DFT results

## C49 HfSi2 [Cmcm], (021) surface
DFT (r2SCAN) results
specific surface energy: 1.40 J m-2

## LaPd<sub>2</sub>O<sub>4</sub> [I4<sub>1</sub>/a], without spin polarization
DFT (r2SCAN) results
ρ: 7.61 g/cc
cohesive energy E<sub>c</sub>: 5.12 eV per atom
DOS at the Fermi level: 0.735 per eV per atom

## Ag2MnGeSe4 [I-4]
DFT (r2SCAN) results
volume: 25.5 Å³ per atom

## Cd<sub>3</sub>Ta<sub>6</sub>O<sub>11</sub> [P-3m1]
a fit to the RPA's screening (on r²SCAN's bands) results
range-separation parameter μ: 1.38 Å⁻¹